First-principles data

formula; case; method; remark; core-level N 1s binding-energy shift (relative to N bonded to H and 2 C in gaseous HMe-amd) [eV]; initial-state part of the N 1s shift (relative to N bonded to H and 2 C in gaseous HMe-amd) [eV]; final-state (screening) part of the N 1s shift (relative to N bonded to H and 2 C in gaseous HMe-amd) [eV]
α-cristobalite SiO2(101) with 4.9 single silanols per nm²; "N atom (in C4H11N2, which has no bond to the surface; bonded to H and 2 C; donating an H bond to O; N-C 1.32 to 1.45 Å) of reacted N,N'-dimethylacetamidine (turned into C4H11N2 (with H from the slab, with no bond to the surface)), coverage 0.61 per nm²"; r2SCAN ΔSCF on r2SCAN+rVV10 geometries; "not checked against measurements; other products may be lower"; 1.20; 2.02; -0.82